MnMoN2 [Pbcm] | r²SCAN | occupation n_3d per Mn atom: 5.3 | Mn 3d-band center vs. VBM (occupied states): -3.22 eV | occupation n_4d per Mo atom: 4.3 | Mo 4d-band center vs. VBM (occupied states): -4.21 eV | occupation n_2p per N atom: 4.2 | N 2p-band center vs. VBM (occupied states): -5.09 eV
Ag6AlSb [P4/mmm] | r²SCAN | occupation n_5p per Sb atom: 3.9 | normalized first moment of the occupied Sb 5p projected density of states about EF: -3.36 eV
Cs3Ag2HP4O14 [P-1] | r²SCAN | occupation n_5p per Cs atom: 6.0 | Cs 5p-band center vs. VBM (occupied states): -6.36 eV | occupation n_4d per Ag atom: 9.4 | Ag 4d-band center vs. VBM (occupied states): -2.88 eV | occupation n_1s per H atom: 0.4 | H 1s-band center vs. VBM (occupied states): -8.50 eV
Rh3In3Sn [R-3m] | r²SCAN | occupation n_5s per Sn atom: 1.2 | normalized first moment of the occupied Sn 5s projected density of states about EF: -8.52 eV | occupation n_5p per Sn atom: 2.5 | normalized first moment of the occupied Sn 5p projected density of states about EF: -4.14 eV
CaLaNi6Pd2B2 [P6/mmm] | r²SCAN | occupation n_4d per Pd atom: 9.5 | normalized first moment of the occupied Pd 4d projected density of states about EF: -2.81 eV | occupation n_2p per B atom: 2.7 | normalized first moment of the occupied B 2p projected density of states about EF: -4.36 eV
HgSn2Bi2 [P4/mbm] | r2SCAN+rVV10 | occupation n_6s per Bi atom: 1.8 | normalized first moment of the occupied Bi 6s projected density of states about EF: -10.75 eV | occupation n_6p per Bi atom: 3.1 | normalized first moment of the occupied Bi 6p projected density of states about EF: -2.75 eV
Ba2NdIrO6 [Fm-3m] | r²SCAN | occupation n_2p per O atom: 5.0 | normalized first moment of the occupied O 2p projected density of states about EF: -3.55 eV
La2Ir2Zn3 [C2/m] | r²SCAN | occupation n_5d per La atom: 2.5 | normalized first moment of the occupied La 5d projected density of states about EF: -2.62 eV | occupation n_4f per La atom: 0.2 | normalized first moment of the occupied La 4f projected density of states about EF: -1.85 eV | occupation n_5d per Ir atom: 8.3 | normalized first moment of the occupied Ir 5d projected density of states about EF: -2.49 eV
Sr3Mg2As4 [C2/m] | r2SCAN+rVV10 | occupation n_4s per As atom: 1.8 | normalized first moment of the occupied As 4s projected density of states about EF: -10.30 eV | occupation n_4p per As atom: 4.7 | normalized first moment of the occupied As 4p projected density of states about EF: -2.20 eV
C10H9N3O2S [P-1] | r2SCAN+rVV10 | occupation n_2p per N atom: 3.5 | N 2p-band center vs. VBM (occupied states): -4.13 eV | occupation n_3p per S atom: 1.5 | S 3p-band center vs. VBM (occupied states): -7.35 eV
CrPt9Ga2 [P4/mmm] | r²SCAN | occupation n_4p per Ga atom: 2.1 | normalized first moment of the occupied Ga 4p projected density of states about EF: -5.05 eV
MgPt4CuGa2 [R-3m] | r²SCAN | occupation n_5d per Pt atom: 9.2 | normalized first moment of the occupied Pt 5d projected density of states about EF: -3.75 eV | occupation n_3d per Cu atom: 9.7 | normalized first moment of the occupied Cu 3d projected density of states about EF: -2.70 eV | occupation n_4s per Ga atom: 1.2 | normalized first moment of the occupied Ga 4s projected density of states about EF: -7.98 eV
La8Co3Ir [Cm] | r²SCAN | occupation n_5d per La atom: 2.1 | normalized first moment of the occupied La 5d projected density of states about EF: -1.73 eV | occupation n_4f per La atom: 0.2 | normalized first moment of the occupied La 4f projected density of states about EF: -1.65 eV | occupation n_3d per Co atom: 8.0 | normalized first moment of the occupied Co 3d projected density of states about EF: -1.91 eV
BaHo2ZnO5 [Pnma] | r²SCAN | occupation n_5p per Ba atom: 5.9 | Ba 5p-band center vs. VBM (occupied states): -11.37 eV | occupation n_5d per Ho atom: 1.3 | Ho 5d-band center vs. VBM (occupied states): -2.92 eV | occupation n_3d per Zn atom: 9.9 | Zn 3d-band center vs. VBM (occupied states): -5.14 eV
CaZrMn4Si4 [P4/mmm] | r²SCAN | occupation n_4d per Zr atom: 3.1 | normalized first moment of the occupied Zr 4d projected density of states about EF: -2.33 eV | occupation n_3d per Mn atom: 5.9 | normalized first moment of the occupied Mn 3d projected density of states about EF: -2.17 eV | occupation n_3p per Si atom: 3.2 | normalized first moment of the occupied Si 3p projected density of states about EF: -3.38 eV
LaHfPd2 [P4/mmm] | r²SCAN | occupation n_5d per La atom: 2.3 | normalized first moment of the occupied La 5d projected density of states about EF: -1.71 eV | occupation n_4f per La atom: 0.2 | normalized first moment of the occupied La 4f projected density of states about EF: -1.54 eV | occupation n_5d per Hf atom: 2.8 | normalized first moment of the occupied Hf 5d projected density of states about EF: -2.86 eV
Na2CuMnF8 [Cmmm] | r2SCAN+U | occupation n_3d per Cu atom: 9.1 | Cu 3d-band center vs. VBM (occupied states): -2.11 eV | occupation n_3d per Mn atom: 4.6 | Mn 3d-band center vs. VBM (occupied states): -3.95 eV | occupation n_2p per F atom: 5.6 | F 2p-band center vs. VBM (occupied states): -2.23 eV
V3Ge [P4/mmm] | r²SCAN | occupation n_3d per V atom: 4.0 | normalized first moment of the occupied V 3d projected density of states about EF: -1.73 eV | occupation n_4s per Ge atom: 1.3 | normalized first moment of the occupied Ge 4s projected density of states about EF: -9.90 eV | occupation n_4p per Ge atom: 3.2 | normalized first moment of the occupied Ge 4p projected density of states about EF: -3.94 eV
Au5ZnBi [P4/mmm] | r²SCAN | occupation n_6p per Bi atom: 3.3 | normalized first moment of the occupied Bi 6p projected density of states about EF: -3.24 eV
Sr2Zn4InSi3 [P-4m2] | r²SCAN | occupation n_3d per Zn atom: 10 | normalized first moment of the occupied Zn 3d projected density of states about EF: -7.77 eV | occupation n_5s per In atom: 1.4 | normalized first moment of the occupied In 5s projected density of states about EF: -5.76 eV | occupation n_5p per In atom: 2.8 | normalized first moment of the occupied In 5p projected density of states about EF: -3.27 eV
RuRhPt4 [P4/mmm] | r²SCAN | occupation n_4d per Ru atom: 7.2 | normalized first moment of the occupied Ru 4d projected density of states about EF: -3.21 eV | occupation n_4d per Rh atom: 8.1 | normalized first moment of the occupied Rh 4d projected density of states about EF: -2.92 eV | occupation n_5d per Pt atom: 8.9 | normalized first moment of the occupied Pt 5d projected density of states about EF: -3.76 eV
Sc3Zr3MnTe2 [P-62m] | r²SCAN | occupation n_3d per Sc atom: 1.9 | normalized first moment of the occupied Sc 3d projected density of states about EF: -1.57 eV | occupation n_4d per Zr atom: 3.3 | normalized first moment of the occupied Zr 4d projected density of states about EF: -1.58 eV | occupation n_3d per Mn atom: 5.7 | normalized first moment of the occupied Mn 3d projected density of states about EF: -2.52 eV
LaY2Rh2 [Cmcm] | r²SCAN | occupation n_4d per Rh atom: 8.4 | normalized first moment of the occupied Rh 4d projected density of states about EF: -2.57 eV
Mg4PdAu3 [R-3m] | r²SCAN | occupation n_4d per Pd atom: 9.7 | normalized first moment of the occupied Pd 4d projected density of states about EF: -2.96 eV | occupation n_5d per Au atom: 9.8 | normalized first moment of the occupied Au 5d projected density of states about EF: -5.10 eV
La3PSe2 [Immm] | r2SCAN+rVV10 | occupation n_5d per La atom: 2.0 | occupation n_4f per La atom: 0.2 | normalized first moment of the occupied La 4f projected density of states about EF: -2.42 eV | occupation n_3p per P atom: 3.8 | normalized first moment of the occupied P 3p projected density of states about EF: -2.76 eV | occupation n_4p per Se atom: 4.5
KHg(BC3N3)(CN) [P2_1/c] | r²SCAN | occupation n_3p per K atom: 6.0 | K 3p-band center vs. VBM (occupied states): -11.43 eV | occupation n_5d per Hg atom: 9.8 | Hg 5d-band center vs. VBM (occupied states): -5.21 eV | occupation n_2p per B atom: 2.6 | B 2p-band center vs. VBM (occupied states): -4.67 eV
Ca2LaZn2 [Cmcm] | r²SCAN | occupation n_5d per La atom: 3.0 | normalized first moment of the occupied La 5d projected density of states about EF: -1.39 eV | occupation n_4f per La atom: 0.2 | normalized first moment of the occupied La 4f projected density of states about EF: -0.80 eV | occupation n_3d per Zn atom: 10 | normalized first moment of the occupied Zn 3d projected density of states about EF: -7.20 eV
KTlSn2Cl6 [C2/c] | r2SCAN+rVV10 | occupation n_3p per K atom: 6.0 | K 3p-band center vs. VBM (occupied states): -12.22 eV | occupation n_6s per Tl atom: 2.0 | Tl 6s-band center vs. VBM (occupied states): -3.29 eV | occupation n_6p per Tl atom: 0.8 | occupation n_5s per Sn atom: 1.9
AgZn2Al2 [R-3m] | r²SCAN | occupation n_4d per Ag atom: 9.9 | normalized first moment of the occupied Ag 4d projected density of states about EF: -5.43 eV | occupation n_3d per Zn atom: 10 | normalized first moment of the occupied Zn 3d projected density of states about EF: -7.95 eV | occupation n_3p per Al atom: 2.4 | normalized first moment of the occupied Al 3p projected density of states about EF: -4.51 eV
La2Ni4CuSn3 [P-4m2] | r²SCAN | occupation n_5d per La atom: 2.2 | normalized first moment of the occupied La 5d projected density of states about EF: -2.36 eV | occupation n_4f per La atom: 0.2 | normalized first moment of the occupied La 4f projected density of states about EF: -1.62 eV | occupation n_3d per Ni atom: 8.9 | normalized first moment of the occupied Ni 3d projected density of states about EF: -1.61 eV
La2CuAu3Al4 [P-4m2] | r²SCAN | occupation n_5d per La atom: 2.2 | normalized first moment of the occupied La 5d projected density of states about EF: -2.24 eV | occupation n_4f per La atom: 0.1 | normalized first moment of the occupied La 4f projected density of states about EF: -1.90 eV | occupation n_3d per Cu atom: 9.7 | normalized first moment of the occupied Cu 3d projected density of states about EF: -3.07 eV
Sc3TiSb4 [Cmmm] | r²SCAN | occupation n_3d per Sc atom: 1.8 | normalized first moment of the occupied Sc 3d projected density of states about EF: -2.40 eV | occupation n_3d per Ti atom: 2.8 | normalized first moment of the occupied Ti 3d projected density of states about EF: -1.99 eV | occupation n_5s per Sb atom: 1.6 | normalized first moment of the occupied Sb 5s projected density of states about EF: -9.64 eV